Formula, Theory, Remark, Result
the reaction CH3CH(CH3)OH* → CH3C(CH3)OH* + H* on Mo(110), r2SCAN+rVV10//rev-vdW-DF2, the same calculation in rev-vdW-DF2 missed its lab check, activation barrier relative to the adsorbed reactant 0.92 eV; energy of the activated complex relative to the reactant in the gas phase -0.27 eV
the reaction Ti(N(CH3)2)2Cl* → Ti(N(CH3)2)2* + Cl* on Si-terminated C54-TiSi2(111), rev-vdW-DF2, this method missed its lab check, activation barrier relative to the adsorbed reactant 0.65 eV